DFT results

Within HSE06 ΔSCF on r²SCAN geometries, the Bi_Y defect in cubic Y2O3 (charge +2, on the Y site with 6 O at 2.28 Å, atom: Bi with 6 O at 2.14 Å, part of the defect) (remark: such values missed their lab check, which had only other elements; the frozen core may make Bi's shifts too large) is found to have a Bi 4f core-level binding energy shift relative to substitutional Bi on the Y site in charge state 0 of 1.29 eV.